The reaction O-H* + Si2Cl6 → O-Si(SiCl3)Cl2* + HCl (first ligand exchange; SiCl3 = trichlorosilyl) on hydroxylated hexagonal La2O3(0001), with 10.0 OH per nm² (1.20 nm² cell) was studied in r2SCAN+rVV10 (remark: this method missed its lab check on barriers; a higher saddle may lie on the way; a lower path may exist; the path ends above the lowest product, and the step's own rise may be far lower; the products lie above the transition state; the saddle covers only part of the step; the saddle may be that of another motion), where its overall energy barrier including desorption (largest rise from any state to a later one) equals 1.81 eV.
Within RPBE//r2SCAN+rVV10, the etch step (*Si)(*SiH)2SiH + F2(g) → (*Si)(*SiH)2SiF + HF(g) (F2 replacing H) on Si(110):H (1 H per top Si) (A_cell = 1.25 nm²) (remark: r2SCAN+rVV10 missed its lab check on barriers; a lower path may exist; for an etchant aimed at that atom, though a free one may go elsewhere; no saddle was found; the molecule's second half may instead land elsewhere or escape) is found to have an overall energy barrier (largest increase from any state to a subsequent one, including desorption) of 0.00 eV.
Within RPBE//r2SCAN+rVV10, the ligand transfer F* + Sn(acac)2 → acac* + SnF(acac), which hands acac to a top Sc atom (originally bonded to 5 F) on fivefold site on the (100) surface of ScF3 (1.62 nm² slab cell) (remark: r2SCAN+rVV10 missed its lab check on barriers; a higher saddle may lie on the way; a lower path may exist; the product has a lower form; the saddle covers only a later part of the step) is found to have an overall barrier including desorption (largest rise from any state to a later one) of 1.28 eV.
Within r2SCAN+rVV10, the etch step *Ga + *OH + HF(g) + H2O(g) → *Ga-F + H2O(g) + H2O(g) (HF turning OH into H2O, with H2O as the proton's relay) on hydroxylated β-Ga2O3(010) (5.8 nm⁻² terminal OH, 5.8 nm⁻² bridging OH) (A_cell = 1.37 nm²) (remark: not checked against measurements; a barrierless path may exist; a better way to the gas may need less; a higher saddle may lie on the way; the saddle covers only a later part of the step) is found to have an overall energy barrier (largest increase from any state to a subsequent one, including desorption) of 2.11 eV.
Within RPBE on rescaled rev-vdW-DF2 geometries, O migration toward the Co/Si-terminated (110) face of CoSi2 from just beneath it (least strongly bound atom of the O adlayer (4.9 nm⁻², 4 per cell), from its lowest-energy site within 2.15 Å below the surface to its lowest-energy adsorption site, other adatoms remaining on the surface) (remark: not checked against measurements; a whole plane shifted sideways, so it may depend on the slab's size) is found to have an E_a (overall, without ZPE) of 0.56 eV.
Within RPBE//r2SCAN+rVV10, the ligand transfer F* + AlH(CH3)2 → H* + AlF(CH3)2, which hands H to a top In atom (originally bonded to 6 F) on InF3 (01-12) surface (1.17 nm² slab cell) (remark: r2SCAN+rVV10 missed its lab check on barriers; no saddle was found; the barrier from the intact adsorbed state is unknown) is found to have an overall barrier including desorption (largest rise from any state to a later one) of 0.68 eV.
Within rev-vdW-DF2//r2SCAN+rVV10, the reaction N-TaCl4* + N2H4 → N-TaCl3(NHNH2)* + HCl (co-reactant's ligand exchange; following N-H* + TaCl5 → N-TaCl4* + HCl; the grafted Ta is bonded to one N of the surface; one surface proton has also moved) on β-Si3N4(0001) surface with 6.0 NH2/nm² and 6.0 NH/nm² (A_cell = 1.50 nm²) (remark: r2SCAN+rVV10 missed its lab check on barriers; a higher saddle may lie on the way; other bonds change too; the path ends above the lowest product, and the step's own rise may be far lower) is found to have an overall energy barrier including desorption (largest rise from any state to a subsequent one) of 1.98 eV.
Within r2SCAN+rVV10 on rescaled rev-vdW-DF2 geometries, inward diffusion of N at the ferromagnetic Co(0001) surface (the most weakly bound atom of an adsorbed layer of 4.2 N atoms/nm² (2 per cell), with the others left on the surface, from its most stable site on the surface to that up to 2.15 Å deep) (remark: not checked against measurements; a lower route may have been missed) is found to have an E_a (overall, without ZPE) of 1.67 eV.